reaction AlH3(N(CH3)3)* → AlH3* + N(CH3)3* on Al-terminated RuAl(100) precovered with 1.9 dmbd per nm², 1.61 nm² cell, dmbd: 2,3-dimethylbutadiene by harmonic transition-state theory on r2SCAN+rVV10//rev-vdW-DF2 (remark: the same calculation in rev-vdW-DF2 missed its lab check on clean surfaces' barriers; only an estimate, as no saddle converged; may be too fast, as any rise to the separated fragments isn't counted) → log10 of the forward rate constant in s⁻¹ (200 °C) 1.7, log10 of the forward rate constant in s⁻¹ (300 °C) 3.9, log10 of the forward rate constant in s⁻¹ (400 °C) 5.4, log10 of the reaction probability per collision from the gas (300 °C, if the layer doesn't block it) 0.0
abstraction reaction Br + Rh(Me-amd)(CO)2 → HBr + Rh(CH3NC(CH2)NCH3)(CO)2 (gas phase), Me-amd: N,N'-dimethylacetamidinate by transition-state theory with Eckart tunneling on PW6B95-D3(BJ)//ωB97X-D3(BJ) (remark: not checked against measurements; the pair may be trapped as a complex) → log10 of the rate constant in cm³ molecule⁻¹ s⁻¹ (100 °C, high-pressure limit) -16.9, log10 of the rate constant in cm³ molecule⁻¹ s⁻¹ (200 °C, high-pressure limit) -15.9, log10 of the rate constant in cm³ molecule⁻¹ s⁻¹ (300 °C, high-pressure limit) -15.2, log10 of the rate constant in cm³ molecule⁻¹ s⁻¹ (400 °C, high-pressure limit) -14.7
2H-AlN, Li substituting for Al, charge 0, spin 1, about Cs symmetry, nucleus: Al with 4 N at 1.87 to 1.91 Å, 1.91 Å from the atom with the most spin by HSE06 → quadrupole coupling eQVzz/h of ²⁷Al 6.19 MHz, field-gradient asymmetry η 0.36, net spin on the atom (in its Voronoi cell) 0.000 electrons, net s spin on the atom (in its PAW sphere) -0.003 electrons, net p spin on the atom (in its PAW sphere) -0.004 electrons, net d spin on the atom (in its PAW sphere) 0.004 electrons
HfO2 in the orthorhombic Pbcn structure with 12.5% Sc and 6.25% W substitution on the cation sublattice, stress-free, one quasi-random Hf26Sc4W2O64 cell by HSE06 on r2SCAN+rVV10 geometries (remark: not checked against measurements) → computed band gap (counting any defect levels) 4.2 eV
Si(110), with one H on each top Si atom, etch step (*Si)(*SiH)2Si(OCH3) + HCl(g) → (*Si)(*SiH)SiCl(OCH3) + *SiH2 (HCl breaking the Si-Si chain bond), 1.25 nm² cell by RPBE//r2SCAN+rVV10 (remark: r2SCAN+rVV10 missed its lab check on barriers) → activation barrier (from the adsorbed state) 1.69 eV, transition-state energy (relative to the separated reactants) 1.80 eV, reverse barrier 0.74 eV, overall barrier (largest rise from any state to a later one) 1.80 eV
a-InGaZnO (In:Ga:Zn = 2:3:1), O atom (bonded to 1 In, 1 Ga and 1 Zn; 3.34 Å from the defect) at an O vacancy holding one H (charge -1; as H on metal; the missing O was bonded to 1 In and 2 Ga; nearest metals Ga at 1.7 Å, In at 1.8 Å, Ga at 2.1 Å, Ga at 3.0 Å and Ga at 3.5 Å) by HSE06 on r2SCAN geometries (remark: such values missed their lab check; a learned potential made the glass; the structure isn't a minimum in HSE06; metals trap two of the electrons, and in HSE06 such forms are almost never as stable as charge +1; includes a lasting rearrangement of the glass) → quadrupole coupling C_Q of ¹⁷O 4.90 MHz
Mo3Si [Pm-3n], Li substituting for Si, rich limits set by the pure elements or spontaneous vacancies, ignoring other compounds by RPBE on r2SCAN geometries (remark: not checked against measurements) → solution energy (Mo-rich, Li from bulk Li) 0.74 eV, solution energy (Si-rich, Li from bulk Li) 1.96 eV
α-Al2O3 [R-3c], Os on Al's site, charge 0, spin 1/2, about C3 symmetry, nucleus: O with 3 Al at 1.82 to 1.96 Å and 1 Os at 2.02 Å, 2.02 Å from the atom with the most spin, mean of 3 alike by r2SCAN on HSE06 geometries (remark: in a test radical the isotropic part was over 25% off the all-electron value) → isotropic ¹⁷O hyperfine coupling a -6.60 MHz, axial ¹⁷O hyperfine coupling b (A∥ = a + 2b) -5.52 MHz
bare Re(0001), ordered monolayer of the carboxylic acid C19H38O2 (R-COOH → RCOO* + ½ H2, R = octadecyl) by r2SCAN+rVV10 on rev-vdW-DF2 geometries (remark: this kind of calculation missed its lab check) → packing density with the lowest energy per molecule (out of 3.81, 4.36 and 5.08) 3.81 molecules/nm²
transition state for the gas-phase protolysis reaction MoCl2F2 + HF → MoClF3 + HCl, triplet path by ωB97X-D3(BJ) → H-Cl distance (forming bond) 1.87 Å, H-Cl Mayer bond order (forming bond) 0.23
reaction HfCp2Cl2* → Hf(cyclo[CCHCHCHCH])CpCl2* + H* on Si-terminated HfSi(210) (axes b < c < a) by harmonic transition-state theory on optB88-vdW//rev-vdW-DF2 (remark: the same calculation in rev-vdW-DF2 missed its lab check on barriers) → log10 of the forward rate constant in s⁻¹ (200 °C) 5.3, log10 of the forward rate constant in s⁻¹ (300 °C) 6.6, log10 of the forward rate constant in s⁻¹ (400 °C) 7.5, log10 of the reaction probability per collision from the gas (300 °C) 0.0
cubic Y2O3 [Ia-3], Hf on Y's site next to a vacancy of O, charge +1, on the Y site with 6 O at 2.25 to 2.33 Å, atom: O with 1 Hf at 2.09 Å and 3 Y at 2.30 to 2.37 Å, 2.1 Å from the defect by r2SCAN (remark: the vacancy's electrons may be shared out unevenly) → Bader charge of O (ground state) -1.43 e, change in the Bader charge of O (from the perfect crystal) 0.04 e
amorphous In-Ga oxide (In:Ga = 1:2), O atom (neighbours Ga at 1.85 Å (which has 4 O), Ga at 1.86 Å (4 O), Ga at 1.96 Å (5 O); 3.0 Å from the defect) at an O vacancy (charge +2; the missing O was bonded to 3 Ga; nearest metals Ga at 2.2 Å, Ga at 2.6 Å, Ga at 2.6 Å, Ga at 3.1 Å and Ga at 3.2 Å), 1 eV broadening, energy scale calibrated to ZnO's measured peak by r2SCAN with a full core hole (remark: such values missed their lab check; a learned potential made the glass; includes a lasting rearrangement of the glass) → onset of the O K-edge absorption (where the cross-section reaches 0.25 Mb) 532.49 eV, centroid of the O K-edge absorption (over 528 to 548 eV) 538.96 eV, peak energy of the O K-edge absorption (1st of 2 peaks) 535.2 eV, peak energy of the O K-edge absorption (2nd of 2 peaks) 547.1 eV
fragmentation of adsorbed SiH3Cl into adsorbed SiH3 and one chlorine adatom on the Si-terminated (111) face of C54 TiSi2 precovered with fluorine at an areal density of 15.4 atoms/nm², 1.36 nm² cell by r2SCAN+rVV10//rev-vdW-DF2 (remark: the same calculation in rev-vdW-DF2 missed its lab check on clean surfaces' barriers; the surface itself rearranges; the layer rearranges into a lower form than its reference; the layer has a lower arrangement that the search missed; the barrier may be too high, as the path starts above the reactants' lowest state; counts from the reactant's rearranged layer; the top may be too high, as its layer is in a higher form than the reactant's; may include a further rebuilding of the surface) → activation barrier from the adsorbed reactant 2.07 eV
HfZrO4 [Pc], F on O's site next to Ga on Hf's site, polar orthorhombic phase, Hf and Zr in alternate (001) planes, charge +1, spin 1/2, on the O site with 2 Hf and 1 Zr at a mean 2.11 Å, about C1 symmetry, nucleus: O with 1 Ga at 2.02 Å, 1 Zr at 2.37 Å and 1 Hf at 2.40 Å, with the most spin by r2SCAN on HSE06 geometries (remark: a lower, rearranged state exists; in a test radical the isotropic part was over 25% off the all-electron value) → isotropic ¹⁷O hyperfine coupling a -101 MHz, axial ¹⁷O hyperfine coupling b (A∥ = a + 2b) -120 MHz
Ca-doped polar orthorhombic Hf0.5Zr0.5O2 (Pca2₁) with Ca on 6.25% of cation sites and charge-compensating vacancies on 3.12% of O sites, (111) film at +2% biaxial strain, one quasi-random Hf15Zr15Ca2O62 cell, uniform polarization reversal with oxygen crossing the cation planes, through Pbcm by r2SCAN+rVV10 (remark: not checked against measurements) → switching barrier 150.3 meV per formula unit, energy of the reversed state relative to the start, with the dopants left in place 0.2 meV per formula unit, spontaneous polarization (half the charge switched along c) 67.3 μC/cm², spontaneous polarization (normal to the film) 38.1 μC/cm²
elementary step CCCHCC* → CCCCC* + H* on CoAl(110) (Al/Co termination, I precoverage 3.3 nm⁻²), 0.91 nm² cell by harmonic transition-state theory on RPBE//rev-vdW-DF2 → log10 of the forward rate constant in s⁻¹ (200 °C) -9.0, log10 of the forward rate constant in s⁻¹ (300 °C) -5.0, log10 of the forward rate constant in s⁻¹ (400 °C) -2.2, log10 of the backward rate constant in s⁻¹ (300 °C, per site at unit coverages) 0.3
amorphous In-Ga-Zn oxide (In:Ga:Zn = 4:1:1), Zn atom (neighbours O at 1.88, 1.90 and 2.05 Å; nearest metal In at 2.90 Å; 1.92 Å from the defect) at an O vacancy with one H 3.5 Å away (charge 0; as H on metal; the missing O was bonded to 2 In, 1 Ga and 1 Zn; the metals nearest to the vacant site are Zn at 1.9 Å, In at 1.9 Å, Zn at 2.7 Å, In at 2.7 Å and In at 3.5 Å) by r2SCAN (remark: a learned potential made the glass; it may ionize in a larger cell; this form is never the stable one in HSE06) → net s spin on the atom (in its PAW sphere) 0.046 electrons, net p spin on the atom (in its PAW sphere) 0.050 electrons, net d spin on the atom (in its PAW sphere) 0.008 electrons
monoclinic ZrO2 [P21/c], C on O's site next to Sr on Zr's site, charge -1, spin 1/2, on the O site with 3 Zr at a mean 2.09 Å, about C1 symmetry, nucleus: O with 1 C at 1.44 Å and 3 Zr at 2.22 to 2.25 Å, 1.44 Å from the atom with the most spin by DD-PBE0 on HSE06 geometries → isotropic ¹⁷O hyperfine coupling a -8.96 MHz, axial ¹⁷O hyperfine coupling b (A∥ = a + 2b) -12.1 MHz, quadrupole coupling eQVzz/h of ¹⁷O -6.80 MHz, net spin on the atom (in its Voronoi cell) 0.075 electrons
quartz (SiO2) [P3_221], Hf substituting for Si adjacent to an O interstitial, in its lowest form at each charge by DD-r2SCAN (remark: the supercell may bias an open shell's anisotropy; not checked against measurements) → slope of the formation energy with tensile biaxial strain in the (001) plane (charge -1, Fermi level at the valence band top) -131 meV/%, slope of the formation energy with tensile strain under uniaxial stress along [100] (charge -1, Fermi level at the valence band top, minimum over orientations) -98 meV/%, slope of the formation energy with tensile strain under uniaxial stress along [100] (charge -1, Fermi level at the valence band top, maximum over orientations) -3 meV/%
amorphous oxide of In and Ga in the atomic ratio 2:1, O atom (bonded to 2 In and 1 Ga at 1.84 to 2.15 Å), defect-free, quenched sample 6 by r2SCAN with semicore states (remark: such values missed their lab check; a learned potential made the glass) → quadrupole coupling C_Q of ¹⁷O 5.10 MHz
TaC [Fm-3m], interstitial S, S takes a site of C and pushes that atom out, under 1 bar each of H2S and H2, if no compound forms by RPBE on rescaled r2SCAN geometries (remark: not checked against measurements; the small cell strains the interstitial, raising its energy) → log10 of the solubility in S atoms per host atom (100 °C) -100.8, log10 of the solubility in S atoms per host atom (400 °C) -56.8, log10 of the solubility in S atoms per host atom (800 °C) -36.3
wurtzite ZnO with Ge on 2.08% of the cation sites and compensating vacancies on 2.08% of the cation sites, stress-free, one quasi-random Zn46GeO48 cell, single domain by HSE06 (remark: the same calculation in r2SCAN+rVV10 missed its lab check) → piezoelectric constant d33 10.3 pm/V, piezoelectric constant d31 -5.0 pm/V, piezoelectric constant d15 -10.1 pm/V, piezoelectric constant d33,f of a clamped film (along c) 5.60 pm/V
W(110) surface under thermal ALD of W with WOCl4, CH3CH2I and H2 supplied in turn, doses: 10 Pa for 2 s then 100 Pa for 10 s then 100 Pa for 10 s, with 5 s purges by a mean-field microkinetic model on rev-vdW-DF2 (worse than guessing on published processes) (remark: this model missed its lab check; no growth of W, with solid WC favoured; that may be false, as this functional puts deposition too far uphill) → net W growth per cycle (300 °C) 0.010 atoms/nm²
aqueous [VO(C2H6O7P2)(H2O)3] complex, octahedral, doublet, ligand bound by 2 phosphoryl O, protonated at alcohol O and phosphoryl O ×2; ligand, in any protonation state: 1-hydroxyethane-1,1-diphosphonate by ωB97M-V/SMD//B3LYP-D4 with 12 explicit outer waters → total intrinsic atomic orbital charge on the outer waters 0.23 e
a-InGaZnO (In:Ga:Zn = 1:2:1), O atom (bonded to 3 Ga; 3.26 Å from the defect) at interstitial H (charge +1; as a hydroxyl; nearest metals Ga at 2.5 Å, Zn at 2.5 Å, Zn at 2.6 Å, In at 2.8 Å and Ga at 3.0 Å) by r2SCAN (remark: not checked against measurements; a learned potential made the glass; without the cell's charged background, about 0.2 eV higher per unit of positive charge; with the core hole its sign may differ) → initial-state O 1s binding-energy shift (relative to its element's mean in the defect-free film) 0.88 eV, initial-state O 1s binding-energy shift (relative to the same atom without the defect) -0.20 eV
surface-bound atomic silicon on rhodium (110), 1.6 Si atoms/nm², most stable site by rev-vdW-DF2 → height of Si above the clean surface's top atoms 1.01 Å, distance from Si to the nearest Rh 2.33 Å, Bader charge of Si 0.58 e
amorphous oxide of Ga and Zn in the atomic ratio 2:1, O atom (bonded to 2 Ga and 1 Zn; 3.32 Å from the defect) at interstitial H (charge -1; as H on metal; nearest metals Ga at 1.6 Å, Zn at 1.8 Å, Ga at 3.0 Å, Ga at 3.1 Å and Ga at 3.2 Å) by r2SCAN (remark: such values missed their lab check; a learned potential made the glass; usually not the lowest form at this charge; includes a lasting rearrangement of the glass) → quadrupole coupling C_Q of ¹⁷O 4.57 MHz, field-gradient asymmetry η 0.69
amorphous oxide of Ga and Zn in the atomic ratio 1:2, 48 Zn atoms, defect-free, quenched sample 3 by r2SCAN with semicore states (remark: such values missed their lab check; a learned potential made the glass) → mean size of the quadrupole coupling C_Q of ⁶⁷Zn (over all) 22.4 MHz, mean size of the quadrupole coupling C_Q of ⁶⁷Zn (over the 38 bonded to 4 O) 23.0 MHz, mean size of the quadrupole coupling C_Q of ⁶⁷Zn (over the 10 bonded to 5 O) 20.1 MHz
Ru [P63/mmc], cleavage through a sheet of Zr on Ru sites in the (0001) plane, 3.95 Zr per nm² or 1 per 4 primitive cells of the plane, neutral cell, cut between atomic planes 2.13 Å apart by RPBE on rescaled r2SCAN geometries (remark: not checked against measurements) → change in the rigid work of separation per Zr atom (from the pure crystal's) -0.59 eV, peak traction (in rigid separation, estimated at r2SCAN's peak opening) 31.2 GPa, relative change in the peak traction (from the pure crystal's, estimated at r2SCAN's peak opening) -10.5 %
the reaction MoOF4* → MoOF3* + F* on Mo(110) precovered with 14.3 Al per nm², 1.12 nm² cell by rev-vdW-DF2 → Mo-F distance in the transition state (breaking bond) 1.98 Å, magnitude of the transition state's imaginary frequency (rigid slab) 74 cm-1, net Bader charge on the adsorbate in the transition state -2.68 e, zero-point correction to the forward barrier 0.00 eV
hydroxylated (0001) slab of hexagonal La2O3 (OH coverage: 10.0 nm⁻²), C atom (in C2H3O2; bonded to 3 H and C) of the adsorbed product of the step OH* + AcOH → OAc* + H2O, coverage 0.83 per nm² by r2SCAN on r2SCAN+rVV10 geometries (remark: one of several forms of this termination; the surface is metastable, as it has a lower form; the product may have lower forms; a little less sure, as it converged slowly) → Bader charge of C (with the core hole, counting its charge) -1.10 e, adsorbate's gain of Bader electrons with the core hole (which overstates the charge transfer) 0.11